## TaMo (Cmmm), (010) surface plane, 14.0 Å thick layer
GGA-PBEsol results
remark: doubtful: it includes the strain energy of another functional's geometry
surface formation energy: 2.81 J/m2

## SnPtS4 (C2/m)
PBE+D3(BJ) results
cell volume per atom: 20.4 Å³/atom